Calculated properties

compound, space group, theory, result
Y2SnTe4, "C2/m, no. 12", r²SCAN+rVV10, rms displacement along one axis at 0 K (Y) 0.044 Å; rms displacement along one axis at 0 K (Sn) 0.048 Å; rms displacement along one axis at 0 K (Te) 0.041 Å
CsHSO4, P21/c, r2SCAN meta-GGA, rms displacement along one axis at 0 K (Cs) 0.050 Å; rms displacement along one axis at 0 K (H) 0.129 Å; rms displacement along one axis at 0 K (S) 0.053 Å; rms displacement along one axis at 0 K (O) 0.079 Å
CoV2S4, "C2/m, no. 12", r2SCAN meta-GGA, rms displacement along one axis at 0 K (Co) 0.048 Å; rms displacement along one axis at 0 K (V) 0.042 Å; rms displacement along one axis at 0 K (S) 0.047 Å
FeGeMoO6, "P42nm, no. 102", r²SCAN+U, rms displacement along one axis at 0 K (Fe) 0.039 Å; rms displacement along one axis at 0 K (Ge) 0.033 Å; rms displacement along one axis at 0 K (Mo) 0.030 Å; rms displacement along one axis at 0 K (O) 0.052 Å
Pt2VS6, "P-1, no. 2", r²SCAN+rVV10, rms displacement along one axis at 0 K (Pt) 0.030 Å; rms displacement along one axis at 0 K (V) 0.048 Å; rms displacement along one axis at 0 K (S) 0.049 Å
Ca3Si2O7, Ima2, r2SCAN meta-GGA, rms displacement along one axis at 0 K (Ca) 0.048 Å; rms displacement along one axis at 0 K (Si) 0.042 Å; rms displacement along one axis at 0 K (O) 0.057 Å
Na2YbGeO4, "I-42m, no. 121", r2SCAN meta-GGA, rms displacement along one axis at 0 K (Na) 0.063 Å; rms displacement along one axis at 0 K (Yb) 0.036 Å; rms displacement along one axis at 0 K (Ge) 0.037 Å; rms displacement along one axis at 0 K (O) 0.060 Å
TlSb3F18, "P-3, no. 147", r²SCAN+rVV10, rms displacement along one axis at 0 K (Tl) 0.034 Å; rms displacement along one axis at 0 K (Sb) 0.039 Å; rms displacement along one axis at 0 K (F) 0.070 Å
K2CaMgSb2, "P-4m2, no. 115", r²SCAN+rVV10, rms displacement along one axis at 0 K (K) 0.070 Å; rms displacement along one axis at 0 K (Ca) 0.052 Å; rms displacement along one axis at 0 K (Mg) 0.065 Å; rms displacement along one axis at 0 K (Sb) 0.043 Å
Ca3Ni7B2, "R-3m, no. 166", r2SCAN meta-GGA, rms displacement along one axis at 0 K (Ca) 0.050 Å; rms displacement along one axis at 0 K (Ni) 0.041 Å; rms displacement along one axis at 0 K (B) 0.059 Å
Mg2V2O7, C2/m, r2SCAN meta-GGA, rms displacement along one axis at 0 K (Mg) 0.054 Å; rms displacement along one axis at 0 K (V) 0.041 Å; rms displacement along one axis at 0 K (O) 0.063 Å
B2 cobalt monosilicide, -, r2SCAN meta-GGA, rms displacement along one axis at 0 K (Co) 0.038 Å; rms displacement along one axis at 0 K (Si) 0.046 Å